Calculated properties

C₁₀H₁₆O₁₀Zn (space group P1̄)
functional: r2SCAN+rVV10
average Bader volume per Zn atom: 8.7 Å³
average Bader volume per H atom: 4.0 Å³
average Bader volume per C atom: 8.4 Å³
average Bader volume per O atom: 15.3 Å³

CaIrVO₆ (space group C2/c)
functional: DFT (r2SCAN)
magnetic moment: 0.0 Bohr magnetons per atom

CuPd₂S₄ (space group Fd3̄m)
functional: DFT (r2SCAN)
elastic constant C11: 135 GPa
elastic constant C12: 88.9 GPa
elastic constant C44: 37.6 GPa

Sc6CuAs2 (space group P-62m)
functional: DFT (r2SCAN)
EFG Vzz (Cu): 2.54 ×10²¹ V/m²
asymmetry parameter of the electric field gradient at Cu: 0.00
Cu quadrupolar coupling constant CQ (absolute value): 13.5 MHz
highest pure quadrupole resonance frequency of copper: 6.75 MHz
EFG Vzz (As): 0.10 ×10²¹ V/m²
asymmetry parameter of the electric field gradient at As: 0.00